DFT results

cubic HfFeIrGa [F-43m], T = 300 K / r2SCAN / 50% thermal conductivity accumulation frequency at 100 nm grain size: 91 cm-1 / 90% thermal conductivity accumulation frequency at 100 nm grain size: 178 cm-1
La3Ru [Pnma] / r2SCAN / highest phonon frequency ω_max: 146 cm-1 / centroid of the phonon DOS: 76 cm-1 / Debye temperature Θ_D based on the mean phonon frequency ⟨ω⟩: 146 K / largest gap in the phonon spectrum: 8 cm-1 / vibrational zero-point energy: 14.1 meV per atom / mass-specific isochoric heat capacity at 298 K: 0.190 kJ/(kg K)